r2SCAN meta-GGA predicts that a (10-2)-oriented monoclinic HfTa₃N₆ surface (P2₁/m) has a specific surface energy of 1.47 J/m2.
r2SCAN meta-GGA predicts that a (041)-oriented orthorhombic CsLaZnTe₃ surface (Cmcm) has a specific surface energy of 0.27 J/m2.
r²SCAN+rVV10 gives the (10-14) surface plane of rhombohedral sodium indate (NaInO₂) (R-3m) a specific surface energy of 0.95 J/m2.
r2SCAN meta-GGA predicts that a (010)-oriented orthorhombic Pr₂Ir₃Al₉ surface (Cmcm) has a specific surface energy of 1.66 J/m2.
r2SCAN meta-GGA gives the (100) surface of Mg2HfO4 (C2/m) a specific surface energy of 0.82 J/m2.
r2SCAN meta-GGA predicts that a (10-10)-oriented trigonal Pb₃SiO₈ surface (P3₂21) has a specific surface energy of 0.44 J/m2.
r²SCAN+rVV10 predicts that a (102)-oriented tetragonal TiW₇ surface (P4/mmm) has a specific surface energy of 4.04 J/m2.
r²SCAN+rVV10 predicts that a (001)-oriented orthorhombic Cu₂CdGeTe₂Se₂ surface (Fmm2) has a specific surface energy of 0.45 J/m2.
r2SCAN meta-GGA predicts that a (100)-oriented tetragonal Ba₂AgTeO₆ surface (I4/m) has a specific surface energy of 0.96 J/m2.
r2SCAN meta-GGA gives the (100) surface of Na2Se2O7 (P-1) a specific surface energy of 0.17 J/m2.
r2SCAN meta-GGA gives a (001)-oriented tetragonal HoRh₂Ge₂ surface (I4/mmm) a specific surface energy of 1.27 J/m2.
r2SCAN meta-GGA predicts that a (103)-oriented tetragonal Y₄Co₃Ga₁₆ surface (P4/mmm) (treated as non-magnetic) has a specific surface energy of 1.32 J/m2.
r²SCAN+rVV10 gives a (10-17)-oriented rhombohedral Sn₄GeTe₄Se surface (R3m) a specific surface energy of 0.37 J/m2.
r²SCAN+rVV10 predicts that the (110) surface of Zr3SnO8 (P-43m) has a specific surface energy of 2.22 J/m2.
r2SCAN meta-GGA predicts that a (10-11)-oriented ε-tantalum nitride surface (P-62m) has a specific surface energy of 2.58 J/m2.
r2SCAN meta-GGA gives a (332)-oriented tetragonal Th₂In surface (I4/mcm) a specific surface energy of 1.14 J/m2.
r2SCAN meta-GGA predicts that a (010)-oriented orthorhombic CePdIn₄ surface (Cmcm) has a specific surface energy of 0.88 J/m2.
r2SCAN meta-GGA predicts that a (011)-oriented orthorhombic ErMnAl surface (Imma) has a specific surface energy of 1.48 J/m2.
r2SCAN meta-GGA gives the (010) surface of Ni8Rh3 (C2/m) a specific surface energy of 2.43 J/m2.
r2SCAN meta-GGA predicts that the (210) surface of NiSb2O6 (P42/mnm) (remark: may be polar) has a specific surface energy of 1.62 J/m2.
r2SCAN meta-GGA predicts that a (131)-oriented orthorhombic NbVB₃ surface (Cmcm) has a specific surface energy of 2.56 J/m2.
r2SCAN meta-GGA predicts that a (111)-oriented tetragonal ScAgAl₂ surface (P4/mmm) has a specific surface energy of 1.27 J/m2.
r²SCAN+rVV10 predicts that a (110)-oriented tetragonal ordered Ge₀.₅Si₀.₅S₂ surface (I-4) (alternate slab termination) has a specific surface energy of 0.71 J/m2.
r²SCAN+rVV10 predicts that a (10-13)-oriented hexagonal BaAgP surface (P6₃/mmc) has a specific surface energy of 0.89 J/m2.